Cu2ZnGeTeSe3 [P1]
functional: WC
remark: doubtful: it includes the strain energy of another functional's geometry
mixing enthalpy with respect to I-4 Cu2ZnGeTe4 and I-4 Cu2ZnGeSe4: 9.932 meV/atom

orthorhombic silver(I) tetrafluoroborate [Cmcm, #63], point defect Cl_{F} (site 1 of 2), site fraction 1/24
functional: r²SCAN
cell parameter a: 6.983 angstrom
unit-cell parameter b: 6.446 angstrom
unit-cell parameter c: 7.247 angstrom
d_avg (doped site to nearest atom): 1.908 angstrom
volume change per atom: 2.502 %